With HISS, we obtain for substitutional N at the O site in amorphous InGaZnO$_4$ (threefold O site in the pristine host, with Ga at 1.89 Å, Zn at 2.02 Å and In at 2.18 Å) (remark: a learned potential made the glass; not checked against measurements, and a related check on crystals missed; a single hole may be bound too weakly; one site in one model) a transition level below conduction band (+1/0) of 1.90 eV, a transition level below conduction band (0/-1) of 1.14 eV, a transition level above valence band (+1/0) of 1.50 eV and a transition level above valence band (0/-1) of 2.25 eV.